{"compound": "O dangling bond attached through one Ge back-bond near the GeO2/Ge(110) interface", "system": "1.8 Å into the amorphous GeO2 from interface 1, total charge 0, reaction: O-H → bare O + H in a nearby bond", "method": "HISS + transition-state theory with a kT/h prefactor", "remark": "one path at one site in one model; not checked against measurements", "log10(k_f/s⁻¹) with zero-point energy correction at 125 °C": -27.3, "log10(k_f/s⁻¹) with zero-point energy correction at 400 °C": -10.6}